First-principles data

At the r2SCAN+rVV10 level, initially clean α-Al2O3(1-102) after 1:2 replacement of oxygen by chlorine (0.8 O nm⁻² replaced) (1.22 nm² supercell) (remark: from a provisional projection) shows a back-bond strength as mean ICOHP before modification, Al–O bonds that stay intact at surface Al bonding to 1 added Cl of -4.84 eV and a back-bond strength as mean ICOHP after modification, intact Al–O bonds of surface Al bonded to 1 added Cl of -4.61 eV.

According to r2SCAN+rVV10, hydroxylated bixbyite Y2O3(111) (3.1 bridging OH nm⁻²) after exchange of 2.1 OH nm⁻² for Br (1.94 nm² supercell) (remark: from a provisional projection) has a back-bond strength as mean ICOHP before modification, Y–O bonds that stay intact at surface Y bonding to 1 added Br of -3.67 eV and a back-bond strength as mean ICOHP after modification, intact Y–O bonds of surface Y bonded to 1 added Br of -3.74 eV.